Task: estimate the ωB97M-V/SMD//B3LYP-D4 with 12 explicit outer waters result for the aqueous equilibrium [Co(H2O)6]²⁺ + C3H5O3⁻ ⇌ [Co(C3H5O3)(H2O)5]⁺ + H2O (ligand, in any protonation state: L-lactate) (remark: this method missed its lab check; the method's mean absolute error on like measurements is 1.8 log units).
Answer: binding constant expressed as log10 K at 25 °C 4.2 and standard reaction Gibbs energy at 25 °C -24.1 kJ mol⁻¹